perovskite-phase BaTiO3 with 2 yttrium substituted for barium and 1 barium vacancy for every 8 formula units (lowest-energy configuration found, relaxed to zero stress, space group P4mm) was studied in HSE06 on r2SCAN+rVV10 geometries (remark: not checked against measurements; functionals give different forms of the perovskite cell), where its computed band gap Eg equals 3.50 eV.

lithium- and aluminum-codoped wurtzite ZnO, with 8.33% and 8.33% of cation sites occupied, respectively (no applied stress, one SQS realization with cell contents Zn40Li4Al4O48) was studied in DFT-HSE06 (remark: this method missed its lab check), where its computed band gap Eg (counting any defect levels) equals 2.56 eV.

Within DFT-r2SCAN, P42/nmc tetragonal HfO2, Mg on 6.25% of cation sites, compensating O vacancies on 3.12% of O sites (polar-phase (111) in-plane lattice, ε∥ = +2%, this phase in its lowest-energy epitaxial orientation, single quasirandom Hf30Mg2O62 supercell) (remark: not checked against measurements; the tetragonal cell is distorted, and is tetragonal only on average) is found to have a computed band gap Eg (counting any defect levels) of 4.71 eV.

Within HSE06 on r2SCAN+rVV10 geometries, Ruddlesden-Popper Sr5Ti4O13 ((001) film clamped to the lattice of SrMoO3, space group Cmc21) (remark: not checked against measurements) is found to have a computed band gap Eg of 3.53 eV.

an antiparallel SnSe2/GaSe heterobilayer with AbbA CbA stacking (SnSe2 on top) (sites labeled bottom to top, uppercase for anions and lowercase for cations, strained to the same lattice parameter) was studied in optB86b-vdW (remark: not checked against measurements), where its computed band gap Eg equals 0.50 eV.

Within HSE06 on r2SCAN+rVV10 geometries, Ca4Hf3O10 [P21/c, monoclinic] (remark: the Ruddlesden-Popper cell can't hold tilts that may lower it) is found to have a computed band gap Eg of 6.26 eV.

vacancy-compensated Gd-doped Pca2₁ ZrO2, Gd on 6.25% of cation sites and vacancies on 1.56% of O sites (uniform switching through the tetragonal structure, (111) film, ε_biax = +2%, one quasirandom Zr30Gd2O63 cell) was studied in HSE06 on r2SCAN+rVV10 geometries (remark: the tetragonal structure is distorted; 4f levels left out), where its computed band gap Eg (at the transition state) equals 5.23 eV.

Within DFT-HSE06, indium- and gadolinium-codoped wurtzite AlN, with 16.7% and 16.7% of cation sites occupied, respectively (no applied stress, one SQS realization with cell contents Al32In8Gd8N48) (remark: this method missed its lab check; 4f levels left out) is found to have a computed band gap Eg (counting any defect levels) of 3.33 eV.

polar orthorhombic (Pca21) Hf0.5Zr0.5O2 with La on 12.5% of the cation sites, Ti on 6.25% of the cation sites and compensating vacancies on 3.12% of the O sites (stress-free, one quasi-random Hf13Zr13La4Ti2O62 cell, uniform polarization reversal with oxygen crossing the cation planes, through Pbcm) was studied in HSE06 on r2SCAN+rVV10 geometries (remark: includes an atom's hop to another site), where its computed band gap Eg (at the transition state) equals 4.34 eV.

Within DFT-HSE06, dual cation-doped m-HfO2 (P21/c) with La on 3.12% and Gd on 3.12% of cation sites and charge-compensating vacancies on 1.56% of O sites (no applied stress, one SQS realization with cell contents Hf30LaGdO63) (remark: not checked against measurements; 4f levels left out) is found to have a computed band gap Eg (counting any defect levels) of 5.17 eV.

vacancy-compensated Yb-doped Pca2₁ ZrO2, Yb on 6.25% of cation sites and vacancies on 1.56% of O sites (no applied stress, one SQS realization with cell contents Zr30Yb2O63) was studied in HSE06 on r2SCAN+rVV10 geometries (remark: not checked against measurements; 4f levels left out), where its computed band gap Eg (counting any defect levels) equals 4.84 eV.

anatase-structured TiO2 ((101) epilayer with +2% biaxial strain, sp. gr. C2/m) was studied in G0W0@PBEsol on r2SCAN+rVV10 geometries (remark: not checked against measurements), where its computed band gap Eg equals 3.89 eV.